{"compound": "Ca1 Hf2 Ir2", "space_group": "I4/mmm", "method": "PET-OMat-S (machine-learned potential)", "elastic tensor component C44 [GPa]": 26.36, "Poisson's ratio (Voigt–Reuss–Hill average)": 0.365, "longitudinal sound velocity vl (polycrystalline) [km/s]": 3.710, "polycrystalline shear wave velocity [km/s]": 1.711, "Debye temperature (elastic) [K]": 204.0}
{"compound": "Zr5VRu4", "space_group": "P4/mmm", "method": "SevenNet-0 (machine-learned potential)", "remark": "not the ground state", "elastic tensor component C44 [GPa]": 21.98, "Poisson's ratio (Voigt–Reuss–Hill average)": 0.427, "longitudinal sound velocity vl (polycrystalline) [km/s]": 4.897, "polycrystalline shear wave velocity [km/s]": 1.751, "Debye temperature (elastic) [K]": 227.3}
{"compound": "As1 Ba1 O6 Sb1", "space_group": "P312", "method": "MACE-MPA-0 (machine-learned potential)", "elastic tensor component C44 [GPa]": 36.21, "Poisson's ratio (Voigt–Reuss–Hill average)": 0.282, "longitudinal sound velocity vl (polycrystalline) [km/s]": 5.457, "polycrystalline shear wave velocity [km/s]": 3.007, "Debye temperature (elastic) [K]": 402.5}
{"compound": "Ag4 Cu5", "space_group": "P3m1", "method": "EAM (force field)", "elastic tensor component C44 [GPa]": 30.89, "Poisson's ratio (Voigt–Reuss–Hill average)": 0.373}
{"compound": "CaNi2Ga2", "space_group": "P4/nmm", "method": "PET-OMat-S (machine-learned potential)", "elastic tensor component C44 [GPa]": 31.89, "Poisson's ratio (Voigt–Reuss–Hill average)": 0.393, "longitudinal sound velocity vl (polycrystalline) [km/s]": 4.303, "polycrystalline shear wave velocity [km/s]": 1.804, "Debye temperature (elastic) [K]": 236.8}
{"compound": "Al1 Au8", "space_group": "I4/mmm", "method": "PET-OMAD-S (machine-learned potential)", "elastic tensor component C44 [GPa]": 27.69, "Poisson's ratio (Voigt–Reuss–Hill average)": 0.443, "longitudinal sound velocity vl (polycrystalline) [km/s]": 3.234, "polycrystalline shear wave velocity [km/s]": 1.038, "Debye temperature (elastic) [K]": 137.6}
{"compound": "Sn1 Zr8", "space_group": "I4/mmm", "method": "MACE-MPA-0 (machine-learned potential)", "elastic tensor component C44 [GPa]": 54.79, "Poisson's ratio (Voigt–Reuss–Hill average)": 0.363, "longitudinal sound velocity vl (polycrystalline) [km/s]": 4.387, "polycrystalline shear wave velocity [km/s]": 2.036, "Debye temperature (elastic) [K]": 241.0}
{"compound": "Al1 Au2 Ba1 Ga1", "space_group": "I-4m2", "method": "PET-OMAD-S (machine-learned potential)", "elastic tensor component C44 [GPa]": 31.73, "Poisson's ratio (Voigt–Reuss–Hill average)": 0.363, "longitudinal sound velocity vl (polycrystalline) [km/s]": 3.185, "polycrystalline shear wave velocity [km/s]": 1.477, "Debye temperature (elastic) [K]": 175.8}